With ωB97M-V//PBE0-D3(BJ), we obtain for gaseous Ge(OAc)2 a ground-state spin multiplicity of 1.
With ωB97M-V//ωB97X-D3(BJ), we obtain for gaseous Nb(CH3O)4(HCHO) a ground-state spin multiplicity of 2.
With ωB97M-V//ωB97X-D3(BJ), we obtain for gaseous SiI(OMe)2⁺ (cation of: iododimethoxosilicon) a ground-state spin multiplicity of 1.
With ωB97M-V//ωB97X-D3(BJ), we obtain for gaseous Ta(OMe)4⁺ (cation of: tetramethoxotantalum) a ground-state spin multiplicity of 1.
Calculations on gaseous TiCl(NH3) (name: amminechlorotitanium) with ωB97M-V//ωB97X-D3(BJ) (remark: a ground state's spin is unsure) yield a ground-state spin multiplicity of 4.
With ωB97M-V//ωB97X-D3(BJ), we obtain for gaseous IrMeF2 (name: difluoro(methyl)iridium) a ground-state spin multiplicity of 3.
With ωB97M-V//ωB97X-D3(BJ), we obtain for gaseous MoH2⁺ (rearranged, cation of: molybdenum dihydride) a ground-state spin multiplicity of 6.
Calculations on gaseous In(hfac) (hfac: hexafluoroacetylacetonato) with ωB97M-V//PBE0-D3(BJ) yield a ground-state spin multiplicity of 1.
With ωB97M-V//PBE0-D3(BJ), we obtain for gaseous RuCl4 (remark: a ground state's spin is unsure) a ground-state spin multiplicity of 1.
With ωB97M-V//ωB97X-D3(BJ), we obtain for gaseous CoF(OH) (name: fluoro(hydroxo)cobalt) a ground-state spin multiplicity of 4.
With ωB97M-V//ωB97X-D3(BJ), we obtain for gaseous Ir(C2H4) (name: (ethylene)iridium) a ground-state spin multiplicity of 2.
With ωB97M-V//ωB97X-D3(BJ), we obtain for gaseous OsBr⁻ (anion of: osmium monobromide) a ground-state spin multiplicity of 5.
Calculations on gaseous HfMe3⁻ (anion of: trimethylhafnium) with ωB97M-V//ωB97X-D3(BJ) yield a ground-state spin multiplicity of 1.
Calculations on gaseous Cu(OH)2⁺ (cation of: dihydroxocopper) with ωB97M-V//ωB97X-D3(BJ) yield a ground-state spin multiplicity of 3.
Calculations on gaseous AgCp with ωB97M-V//PBE0-D3(BJ) yield a ground-state spin multiplicity of 1.
With ωB97M-V//ωB97X-D3(BJ), we obtain for gaseous Nb(OEt)3 (name: triethoxoniobium) a ground-state spin multiplicity of 1.
With ωB97M-V//ωB97X-D3(BJ), we obtain for gaseous CoCl2(NH3)⁺ (cation of: amminedichlorocobalt) a ground-state spin multiplicity of 5.
With ωB97M-V//ωB97X-D3(BJ), we obtain for gaseous Ru(tBu-dad) (name: (1,4-di-tert-butyl-1,4-diazabutadiene)ruthenium) (remark: a ground state's spin is unsure) a ground-state spin multiplicity of 3.
With ωB97M-V//ωB97X-D3(BJ), we obtain for gaseous La(NH2)2⁻ (anion of: diamidolanthanum) a ground-state spin multiplicity of 1.
With ωB97M-V//ωB97X-D3(BJ), we obtain for gaseous PtO (name: platinum monoxide) a ground-state spin multiplicity of 3.
Calculations on gaseous HfCpCl (name: chloro(cyclopentadienyl)hafnium) with ωB97M-V//ωB97X-D3(BJ) (remark: a ground state's spin is unsure; spin-contaminated) yield a ground-state spin multiplicity of 1.
Calculations on gaseous Zn(OEt)⁺ (cation of: ethoxozinc) with ωB97M-V//ωB97X-D3(BJ) (remark: the ion is at best metastable) yield a ground-state spin multiplicity of 1.
With ωB97M-V//PBE0-D3(BJ), we obtain for gaseous Cu(hfac)2(OH2) (hfac: hexafluoroacetylacetonato) a ground-state spin multiplicity of 2.
Calculations on gaseous YI with ωB97M-V//PBE0-D3(BJ) yield a ground-state spin multiplicity of 1.